Simulation summary

HfWO5 (No. 26) was studied in r²SCAN (remark: doubtful), where its lattice constant b equals 10.51 Å.
Within HSE06@PBE, o-HfO2(100) (No. 29) (10.4 Å film) is found to have an electron affinity of 2.4 eV. Measurements on HfO2 (phase not stated) find an electron affinity of 2.5 eV.
ZrTiO4(100) (No. 12) (10.1 Å film) was studied in GGA-PBEsol, where its ionization energy equals 6.0 eV.
Ag8S3O (F-43m) was studied in PBE+D3(BJ) (remark: doubtful: it includes the strain energy of another functional's geometry), where its energy of mixing from Ag2O and Ag2S in the Pn-3m structure equals 25.53 meV/atom.